According to HSE06 on r²SCAN+rVV10 geometries, zinc-doped wurtzite BeO (4.17% of cation sites) (zero stress, one Be46Zn2O48 SQS supercell, best unconstrained minimum-energy path found for switching 48 f.u.) has a theoretical bandgap (at the transition state) of 8.3 eV.

At the HSE06 on r²SCAN+rVV10 geometries level, (Be, Sn)-codoped w-AlN with Be on 8.33% and Sn on 8.33% of cation sites (fully relaxed, single Al40Be4Sn4N48 SQS) (remark: this method missed its lab check) shows a theoretical bandgap (counting any defect levels) of 3.9 eV.

According to HSE06 on r²SCAN+rVV10 geometries, layered hexagonal (held flat) AlN with Zn on 8.33% of the cation sites and Hf on 8.33% of the cation sites (clamped to the wurtzite phase's (0001) plane at -2% biaxial strain, one quasi-random Al40Zn4Hf4N48 cell) (remark: this method missed its lab check) has a theoretical bandgap (counting any defect levels) of 3.3 eV.

According to HSE06 on r²SCAN+rVV10 geometries, (Na, Nb) co-substituted perovskite SrTiO3 (4 Na on Sr sites and 4 Nb on Ti sites per 8 formula units) (SG P1, 1 SQS cell, unstressed) (remark: not checked against measurements) has a theoretical bandgap of 3.3 eV.

According to HSE06 on r²SCAN+rVV10 geometries, the P21/c monoclinic phase of ZrO2 with Ba dopants at 6.25% of cation sites and charge-neutralizing O vacancies at 3.12% of sites (εxx = εyy = +2% referred to the polar phase's (111) plane, this phase's own lowest-energy orientation, one SQS realization, Zr30Ba2O62) (remark: not checked against measurements) has a theoretical bandgap (counting any defect levels) of 5.3 eV.

At the HSE06 on r²SCAN+rVV10 geometries level, monoclinic (P21/c) HfO2 with Y on 12.5% of the cation sites and compensating vacancies on 3.12% of the O sites, with the dopants filling adjacent cation planes in turn, normal to the polar phase's b axis (stress-free, Hf28Y4O62 cell) (remark: not checked against measurements) shows a theoretical bandgap (counting any defect levels) of 5.2 eV.

At the LDA level, layered hexagonal (held flat) AlN with Be on 12.5% of the cation sites and Sn on 12.5% of the cation sites (stress-free, one quasi-random Al36Be6Sn6N48 cell) (remark: the same calculation in HSE06 missed its lab check) shows a theoretical bandgap (counting any defect levels) of 1.5 eV.

According to HSE06 on r²SCAN+rVV10 geometries, a monolayer of PbTe isostructural with SnS (optimized from a polar starting geometry) (remark: not checked against measurements; it has no polar well) has a theoretical bandgap of 1.7 eV.

At the HSE06 on r²SCAN+rVV10 geometries level, HfO2 + 3.12 at.% Y + 3.12 at.% V (cation basis), orthorhombic Pbca, antipolar (fully relaxed, single Hf30YVO64 SQS) (remark: not checked against measurements) shows a theoretical bandgap (counting any defect levels) of 3.1 eV.

According to HSE06 on r²SCAN+rVV10 geometries, (B, Y)-codoped w-AlN with B on 8.33% and Y on 8.33% of cation sites (zero stress, one Al40B4Y4N48 SQS supercell, best unconstrained minimum-energy path found for switching 48 f.u.) has a theoretical bandgap (at the transition state) of 4.1 eV.

According to LDA, vacancy-compensated La-doped HfO2 in the antipolar Pbca structure, 12.5% La on cation sites, 3.12% V_O on O sites (εxx = εyy = 0% referred to the polar phase's (001) plane, this phase's own lowest-energy orientation, one SQS realization, Hf28La4O62) (remark: not checked against measurements) has a theoretical bandgap (counting any defect levels) of 3.8 eV.

According to HSE06 on r²SCAN+rVV10 geometries, wurtzite ZnO with Ca on 25% of the cation sites ((0001) film at -2% biaxial strain, one quasi-random Zn36Ca12O48 cell, lowest unconstrained path found for polarization reversal in 48 formula units) has a theoretical bandgap (at the transition state) of 3.1 eV.

According to r²SCAN+rVV10, perovskite BaZrO3 with 2 Gd substituting for Ba and 1 Ba vacancy per 8 formula units (lowest-energy configuration found, zero stress, space group Pmm2) (remark: not checked against measurements; 4f levels left out) has a theoretical bandgap of 4.0 eV.

At the PBEsol level, α-In2Se3-type monolayer In2SSe2 (Se-In-S-In-Se, bottom to top) (optimized from a polar initial structure, lower metal tetrahedrally and upper metal octahedrally coordinated) (remark: not checked against measurements) shows a theoretical bandgap of 0.9 eV.

At the G0W0@PBEsol on r²SCAN+rVV10 geometries level, KTaO3 in its perovskite form ((110) film at -2% biaxial strain, space group Cmmm) (remark: not checked against measurements) shows a theoretical bandgap of 3.8 eV.

According to HSE06 on r²SCAN+rVV10 geometries, Mn-doped rocksalt ZnO with 4.17% of the cation sites substituted (fully relaxed, single Zn46Mn2O48 SQS) (remark: this method missed its lab check) has a theoretical bandgap (counting any defect levels) of 1.6 eV.